Crystal	Case	Method	Remark	Cl-Hf distance at the transition state (a bond that the reaction forms) [Å]	H-F distance at the transition state (a bond that the reaction forms) [Å]	H-Cl distance at the transition state (a bond that the reaction breaks) [Å]	F-Hf distance at the transition state (a bond that the reaction breaks) [Å]	Lower bound on the transition state's imaginary frequency [cm-1]
amorphous form of HfOF2	ligand transfer F* + HCl → Cl* + HF, which hands Cl to a top Hf atom (originally bonded to 6 F), cell area 1.39 nm²	r²SCAN+rVV10	one site of one small amorphous model	2.64	1.25	1.47	2.05	330